Computed values

We ran optB88-vdW//rev-vdW-DF2 on the reaction Al(iPr-amd)Cl2* → Al(iPr-amd)Cl* + Cl* on Al/Cu-terminated η2-CuAl(001) (axes b < c < a) (iPr-amd: N,N'-diisopropylacetamidinate) (remark: this method puts whole depositions too far uphill) and found that its reaction energy (each species adsorbed separately) is -0.60 eV.

We ran DD-PBE0 on HSE06 geometries on Mg on Ga's site next to Mg on Ga's site in zinc-blende GaP (F-43m) (charge -1, spin 1/2, about C2v symmetry, nucleus: P with 2 Ga at 2.30 to 2.31 Å and 2 Mg at 2.49 to 2.50 Å, with the most spin) (remark: probably depends on the cell's size) and found that its net spin on the atom (in its Voronoi cell) is 0.260 electrons.

We ran transition-state theory with Eckart tunneling on r2SCAN-D4//ωB97X-D3(BJ) on the gas-phase protolysis ScCp3 + N2H4 → Sc(NH2NH)Cp2 + CpH (remark: the same calculation in ωB97M-V missed its lab check on rates) and found that its log10 of the rate constant in cm³ molecule⁻¹ s⁻¹ (100 °C, high-pressure limit) is -13.1, its log10 of the rate constant in cm³ molecule⁻¹ s⁻¹ (200 °C, high-pressure limit) is -13.4, its log10 of the rate constant in cm³ molecule⁻¹ s⁻¹ (300 °C, high-pressure limit) is -13.6 and its log10 of the rate constant in cm³ molecule⁻¹ s⁻¹ (400 °C, high-pressure limit) is -13.7.

When a Ga atom (bonded to 4 O; 3.68 Å from the defect) at interstitial H (charge -1; as H on metal; nearest metals Ga at 1.6 Å, Ga at 2.0 Å, Ga at 3.1 Å, Ga at 3.6 Å and Ga at 3.6 Å) in amorphous Ga2O3 is calculated with HSE06 on r2SCAN geometries (remark: such values missed their lab check; a learned potential made the glass; usually not the lowest form at this charge), the quadrupole coupling C_Q of ⁷¹Ga is -18.1 MHz.

When diffusion of the pair of substitutional Cu and a vacancy on Al sites along the coincidence interface of Al3Sc(111) with Ta-terminated WC-type TaN(0001) (1:4 coincidence cell, rotation angle 0°, TaN strained by -1.6% and -1.6%) is calculated with RPBE (remark: the same calculation in r2SCAN missed its lab check; an idealized interface), the segregation energy from the same defect in bulk Al3Sc (negative if bound) is 0.61 eV.

When the reaction Al(N(CH3)2)3* → Al(N(CH3)2)2* + N(CH3)2* on Al/Cu-terminated θ-CuAl2(101) is calculated with optB88-vdW//rev-vdW-DF2 (remark: this method puts whole depositions too far uphill), the reaction energy (each species adsorbed separately) is 0.11 eV.

We ran r2SCAN+rVV10 on the band of the O-H stretch of weakly hydrogen-bonded OH bonded to two Zn (one mode per cell) at the reacting site before the step O-SiH3* + H2O → O-SiH2(OH)* + H2 (earlier: SiH3(NiPr2) binds at O-H and loses NiPr2 as HNiPr2) on amorphous InGaZnO4 with 6.9 OH per nm² (1.2 nm² cell) (remark: one small patch, and a learned potential made the glass) and found that its mean length of the stretching bonds is 0.969 Å, its Cartesian force constant between the bond's two atoms (along the bond) is 46.9 eV/Å² and its hydrogen-bond length from H to O is 2.32 Å.

We ran r2SCAN meta-GGA on a substitutional lead impurity at the zinc site (Pb_Zn) in zincblende ZnS (energetically preferred configuration in each charge state) (remark: not checked against measurements) and found that its transition level above valence band (+2/+1) is 0.11 eV, its pressure coefficient of the transition level's height above the valence band (+2/+1) is -4 meV/GPa and its pressure coefficient of the transition level's depth below the conduction band (+2/+1) is 63 meV/GPa.

We ran r2SCAN ΔSCF on a substitutional yttrium impurity at the lanthanum site neighboring an oxygen interstitial (Y_La–Oᵢ) in A-La₂O₃ (charge -2, on the O site with 4 La at 2.37 to 2.45 Å, atom: O with 4 La at 2.26 to 3.06 Å and 4 O at 2.69 to 2.85 Å, part of the defect) (remark: such values missed their lab check) and found that its core-level O 1s binding-energy shift (relative to the mean over O's sites in the perfect crystal) is -0.66 eV, its initial-state part of the O 1s shift (relative to the mean over O's sites in the perfect crystal) is -0.66 eV and its final-state (screening) part of the O 1s shift (relative to the mean over O's sites in the perfect crystal) is 0.00 eV.

When a surface Si atom (bonded to 3 N, and to Cl of the adsorbate; 0.3 Å below the adsorbate-free surface's top heavy atom) beside the adsorbed product of the step SiCl3* → SiCl2* + Cl* (earlier: Si2Cl6 dissociates at its bond to SiCl3; SiCl3 = trichlorosilyl) on bare β-Si₃N₄ (0001) surface (0.67 nm⁻² coverage) is calculated with r2SCAN ΔSCF on r2SCAN+rVV10 geometries (remark: its lab check passed, but had no case like this; the surface is metastable, as it has a lower form; the product may have lower forms), the core-level Si 2p3/2 binding energy (from the vacuum level of the adsorbate-free surface, calibrated to one measured line) is 107.19 eV, the core-level Si 2p3/2 binding-energy shift (relative to the substrate's own line) is 0.38 eV, the initial-state part of the Si 2p3/2 shift (relative to the substrate's own line) is 0.44 eV and the final-state (screening) part of the Si 2p3/2 shift (relative to the substrate's own line) is -0.06 eV.

We ran LDA on r2SCAN+rVV10 geometries on a short-circuited Pt(111)/Hf₀.₅Zr₀.₅O₂(111)/Pt(111) capacitor with the film in the ferroelectric Pca2_1 phase (6 cation planes thick, ordered alloy, fcc Pt strained to fit the film, abrupt single-domain model, polarization counted from cubic fluorite, with 1/2 O added and 1/2 H added for each outermost cation at its top interface, polarized away from the top interface) (remark: the same calculation in HSE06 missed its lab check; an electrode reconstructed) and found that its electron barrier (interface that the polarization points away from) is 2.52 eV, its electron barrier (interface that the polarization points toward) is 2.02 eV, its hole barrier (interface that the polarization points away from) is 1.44 eV and its hole barrier (interface that the polarization points toward) is 1.94 eV.

We ran r2SCAN+rVV10 on the band of the O-H stretch of weakly hydrogen-bonded OH bonded to two Hf (the lower in wavenumber of 2 such; one mode per cell) at the reacting site before the step O-HfCl3* + H2O → O-HfCl2(OH)* + HCl (earlier: HfCl4 binds at O-H and loses Cl as HCl) on amorphous HfO₂ with a surface OH density of 6.7 nm⁻² (simulation cell of 1.2 nm²) (remark: such values missed their lab check in r2SCAN+rVV10; one small patch, and a learned potential made the glass) and found that its harmonic wavenumber is 3674 cm-1 and its harmonic wavenumber with D in place of H is 2676 cm-1.